Calculated properties

Nb$_{5}$Si$_{3}$B (space group P6$_{3}$/mcm, no. 193); DFT-r2SCAN; width of the hyperbolic range of photon energy 0.00 eV; chroma C* 5; lightness L* 78; redness a* 0.00; yellowness b* 5; least plasma energy over polarisations 3.36 eV
thortveitite-type Ca2As2O7 (space group C2/m); DFT-r2SCAN; shear modulus 39 GPa; Young's modulus 102 GPa
CdZn$_{2}$Se$_{3}$ (space group Cc, no. 9); r2SCAN+rVV10; net moment 0.00 μB/atom
Ag6MoCl12 (space group R-3), (0001) surface; DFT-r2SCAN; surface energy 0.09 J/m2
Ba4Bi2O (space group I4mm); r2SCAN+rVV10; volume 37.1 Å³/atom
SrLaGaO4 (space group Cmcm); DFT-HSE06; calculated least direct gap 4.91 eV; calculated band gap with spin-orbit coupling 4.84 eV; density 6.44 g/cm³; energy above competing phases 35 meV/atom; vs observed: SrLaGaO4 (K2NiF4 type, I4/mmm): density 6.388 g/cm³
Ag$_{2}$SnTe$_{2}$Se (space group Cmc2$_{1}$, no. 36); Boltzmann equation in r2SCAN; share of the lattice thermal conductivity that is tunnelling between modes in r2SCAN at 300 K 13.67 %; ratio of the best direction's lattice thermal conductivity to the worst's at 300 K by the Boltzmann equation in r2SCAN 1.14; lattice thermal conductivity in its worst direction at 300 K by the Boltzmann equation in r2SCAN 0.60 W/(m K); mean width of the phonons, as a share of their frequency, in r2SCAN at 300 K 7.5 %; mean lattice thermal conductivity at 300 K by the Boltzmann equation in r2SCAN 0.63 W/(m K)
C-type Gd$_{2}$O$_{3}$, temperature: 300; DFT-r2SCAN; share of the heat-carrying phonons' scattering that is by four-phonon collisions at 300 K by the Boltzmann equation in r2SCAN 2.5 %; free path beyond which half of the heat is carried at 300 K by the Boltzmann equation in r2SCAN 117.2 nm